Computed values

crystal  symmetry  system  method  result
hexagonal LuCaNaH₆  P-6  ε_biax = -1% in the (0001) plane  r²SCAN  lattice constant a 5.691 Å; lattice constant c 3.393 Å; density 4.258 g/cm³; mean distance to the nearest neighbour 2.171 Å; shortest distance from Na to its first shell of neighbours 2.202 Å; longest distance from Na to its first shell of neighbours 2.202 Å
tetragonal SnMgNa₂Se₄  I-4  -  r²SCAN  lattice constant a 6.801 Å; lattice constant c 10.18 Å; density 3.560 g/cm³; mean distance to the nearest neighbour 2.634 Å